Simulation summary

At the MS1 level, InYI6 (space group C2) shows a hole effective mass (harmonic mean over directions) of 1.261 m_e. At the DFT-LDA level, In2TlRbI4 (space group P2/m) (remark: doubtful) shows a hole effective mass (harmonic mean over directions) of 0.291 m_e. At the MVS level, AlAsS4 (space group I-4) (remark: doubtful) shows a hole effective mass (harmonic mean over directions) of 1.402 m_e. According to r2SCAN meta-GGA, YBi3O4Se2 (space group Amm2) has a hole effective mass (harmonic mean over directions) of 0.547 m_e and a ΔE_mix vs. I4/mmm Bi2O2Se and I4/mmm Y2O2Se of 1.794 meV atom⁻¹. At the DFT-LDA level, a sheet of Ga3In3S2Te4 (space group Cm) (1-layer) shows a hole effective mass (harmonic mean over directions) of 0.324 m_e. At the EV93 level, ZnBaSe2 (space group P4_2/m) shows a hole effective mass (harmonic mean over directions) of 0.750 m_e. According to DFT (PBEsol), In2Se5 (space group I4/m) has a hole effective mass (harmonic mean over directions) of 0.510 m_e, a G_VRH of 16.55 GPa, a Young's modulus (Voigt–Reuss–Hill average) of 40.25 GPa, a C11 of 49.70 GPa and a C12 of -0.30 GPa. According to TASK, Al2B4N5P (space group R3) has a hole effective mass (harmonic mean over directions) of 1.277 m_e.